Calculated properties

Compound & Symmetry & System & Theory & Remark & Result \\
\hline
Ni$_{3}$Si (trinickel silicide) & Pm$\bar{3}$m & chromium impurity atoms dissolved, rich limits from the elemental reference phases or the onset of spontaneous vacancy formation, neglecting secondary compound phases & PBEsol on r2SCAN geometries & not checked against measurements & equilibrium E$_{a}$ for interstitial diffusion from the ground-state site, Ni-rich 4.84 eV; equilibrium E$_{a}$ for interstitial diffusion from the ground-state site, Si-rich 4.81 eV \\
rutile-phase GeO$_{2}$ (space group P42/mnm) with 6.25% of the Ge atoms replaced by W (2.2×10²¹ cm⁻³) & - & neutral-dopant supercell, cell held at the pristine r2SCAN lattice, point symmetry mmm at the site, spin-orbit coupling omitted & LAK on r2SCAN geometries & not checked against measurements; another form is close in energy, and other methods may prefer it & calculated band center of the lowest spin-majority impurity band in the band gap, measured from the valence band maximum 1.77 eV; calculated lowest majority-spin in-gap impurity band, lower edge relative to the valence band maximum 1.66 eV; calculated top of the lowest majority-spin impurity-derived gap band above E$_{v}$ 1.85 eV; occupancy of the lowest majority-spin impurity band in the band gap 100 %; fraction on W of the lowest majority-spin impurity band in the gap 78 %; percentage of the lowest majority-spin in-gap impurity band on the neighbors of W 7 % \\
a free-standing (001) film of 6 cation layers cut from polar orthorhombic (Pca21) Hf0.5Zr0.5O2 & - & polar axis c, Hf and Zr in alternate planes, 1×2 cell, with 2 × (OH⁻ added on the positive face and H⁺ added on the negative face), doped with 2 Sc for Hf and 1 O vacancy per 53 Å² cell, dopants in the middle layers & r2SCAN+rVV10 & not checked against measurements; includes a rearrangement of a face & Sc incorporation energy from bixbyite Sc$_{2}$O$_{3}$ with monoclinic HfO$_{2}$ formed 0.192 eV per Sc \\
gaseous ZrMeCl2 & - & name: dichloro(methyl)zirconium & G0W0@ωB97X-D3(BJ)//ωB97X-D3(BJ) & not checked against measurements & E$_{B}$ of occupied level 1 (numbered from the HOMO, degenerate levels grouped) 7.7 eV; E$_{B}$ of occupied level 2 (numbered from the HOMO, degenerate levels grouped) 10.3 eV; E$_{B}$ of occupied level 3 (numbered from the HOMO, degenerate levels grouped) 12.0 eV; E$_{B}$ of occupied level 4 (numbered from the HOMO, degenerate levels grouped) 12.2 eV; E$_{B}$ of occupied level 5 (numbered from the HOMO, degenerate levels grouped) 12.6 eV; E$_{B}$ of occupied level 6 (numbered from the HOMO, degenerate levels grouped) 13.3 eV \\